Calculated properties

| Crystal | Space group | Case | Method | Remark | Result |
|---|---|---|---|---|---|
| HfO2 | Pca21 | C on O's site next to Sc on Hf's site, charge +3, at a 3-fold site of O, C1 symmetry, local vibrational mode: the highest of 3 | r²SCAN | its lab check passed, but had no case like this | mode frequency (harmonic) 1302 cm^-1; harmonic wavenumber ν̃ with the defect's carbon-12 atom replaced by carbon-13 1270 cm^-1; ω_harm (¹⁶O→¹⁸O, one O at 1.31 Å from defect C) 1283 cm^-1 |
| wurtzite gallium nitride | #186 | pair made of Cd at the Ga position and Ge at the Ga position, charge +1, spin 1/2, about C1 symmetry, nucleus: Ge with 4 N at 1.83 to 1.89 Å, part of the defect, 3.92 Å from the atom with the most spin | r2SCAN on HSE06 geometries | the isotropic part lacks core polarization | isotropic hyperfine coupling A_iso of the ⁷³Ge nucleus 0.94 MHz; ⁷³Ge anisotropic hf coupling A_aniso (A∥ = A_iso + 2A_aniso) -0.02 MHz |
| a-InGaZnO4 (6.9 OH/nm²) | - | band of the Si-O stretch of O bonded to Ga and Si (mixed with the Si-O stretch of OH bonded to Si; one mode per cell) at the reacting site after the step O-Si(SiCl3)Cl2* + H2O → O-Si(SiCl3)Cl(OH)* + HCl (earlier: Si2Cl6 binds at O-H and loses Cl as HCl; SiCl3 = trichlorosilyl), 1.2 nm² per periodic cell | PBEsol | such values missed their lab check in r2SCAN+rVV10; one small patch, and a learned potential made the glass; another conformer than in r2SCAN+rVV10; the product may have lower forms | harmonic normal-mode frequency 1024 cm^-1 |
| bulk CuCl2 | C2/m | etch reaction CuCl2(s) + 2 CNCH3(g) → CuCl2(CNCH3)2(g) | rev-vdW-DF2//r2SCAN+rVV10 | only r2SCAN+rVV10 has a lab check's verdict | overall reaction energy, normalised to the number of atoms removed -0.37 eV |
| SiO2(101) (α-cristobalite, 4.9 single silanols/nm²) | - | band of the Si-O stretch of OH bonded to Si (mixed with the bend of OH bonded to Si; motion of the slab's own bonds; the higher in wavenumber of 2 such; 4 modes per cell), 1.6 nm² per periodic cell | PBEsol | not checked against measurements | per-cell infrared absorption intensity for light polarized normal to the surface 50 km/mol |
| one iridium atom incorporated on the silicon sublattice of NiSi at 3.3 Å below the Ni/Si-terminated (010) face | - | indices refer to a cell with b < a < c | rev-vdW-DF2 | this method missed its lab check on pure metals | substitutional formation energy E_form (Ir supplied by solid iridium, Si removed to solid silicon) 1.50 eV; segregation energy E_seg with respect to the same type of site at a depth of 5.0 Å (negative if this site is favoured) -0.86 eV |
| amorphous In-Ga oxide (In:Ga = 1:1) | - | O atom (of a hydroxyl; neighbours In at 2.17 Å (which has 6 O), In at 2.40 Å (5 O), In at 2.47 Å (6 O); H at 0.972 Å; 0.97 Å from the defect) at an O vacancy holding two H (charge +2; as one H on metal and a hydroxyl; the missing O was bonded to 2 In and 1 Ga; nearest metals Ga at 1.8 Å, In at 2.3 Å, In at 2.9 Å, In at 3.7 Å and Ga at 3.7 Å) | r²SCAN | not checked against measurements; a learned potential made the glass; without the cell's charged background, about 0.2 eV higher per unit of positive charge; with the core hole its sign may differ | initial-state contribution to the O 1s binding energy shift from the average over O atoms in the defect-free film 0.65 eV; initial-state O 1s core-level binding energy shift relative to the same atom in the defect-free structure 0.94 eV |
| Ga-Zn-O in the amorphous phase (Ga:Zn at. ratio 2:1) | - | O atom (bonded to 3 Ga at 1.81 to 1.92 Å), undefected host, quenched structure no. 8 | LAK on r2SCAN geometries | such values missed their lab check; a learned potential made the glass | NQCC C_Q for ¹⁷O 5.59 MHz |
| Si(100)-(2×1), with one OH and one H on each dimer, and every OH on the same side of the row | - | surface Si atom (bonded to H and 2 Si, and to Ge of the adsorbate; 1.5 Å below the adsorbate-free surface's top heavy atom) beside reacted GeCl4 (split into Cl3Ge (on Si) and Cl (on Si)), coverage 0.85 per nm² | PBEsol ΔSCF on r2SCAN+rVV10 geometries | its lab check passed, but had no case like this; the surface is metastable, as it has a lower form; includes a rearrangement of the slab; other products may be lower | Si 2p3/2 binding energy (referenced to the vacuum level of the adsorbate-free surface, calibrated to one measured line) 104.30 eV; Si 2p3/2 binding energy shift relative to the substrate peak 0.59 eV |
| the aqueous equilibrium [Ba(C6H5O2)(H2O)8]⁺ ⇌ [Ba(C6H4O2)(H2O)6] + 2 H2O + H⁺ | - | ligand, in any protonation state: catecholate | r2SCAN-D4/SMD//B3LYP-D4 with no outer waters and a literature proton hydration energy | the same calculation in ωB97M-V/SMD missed its lab check; the method's mean absolute error on like measurements is 4.0 log units | acidity constant pK_a at 25 °C 10.8 |
| amorphous In-Ga-Zn oxide (In:Ga:Zn = 1:3:6) | - | O atom (bonded to 2 Ga and 2 Zn; 3.80 Å from the defect) at interstitial H (charge +1; as a hydroxyl; nearest metals Zn at 2.3 Å, Ga at 2.5 Å, Ga at 2.6 Å, Zn at 2.7 Å and Ga at 3.1 Å) | LAK on r2SCAN geometries | such values missed their lab check; a learned potential made the glass | NQCC C_Q for ¹⁷O -2.14 MHz |
| tetragonal KNbO3(001) film (space group P4mm) between two short-circuited SrO-terminated SrMoO3(001) electrodes | - | 17 cation planes thick, ending in NbO2, cubic perovskite SrMoO3 strained to fit the film, started as one domain, polarity named as it started | TASK on r2SCAN+rVV10 geometries | not checked against measurements; the film split into two opposed domains, so its polarization and field are only means; sensitive to the k-mesh; carriers spilled into the film in r2SCAN+rVV10, so barriers and fields reflect a pinned band edge, not the interface; rough, as the potential in the film isn't linear | normal component of the electric field within the film (negative if directed against the polarisation) 0.0 MV/cm |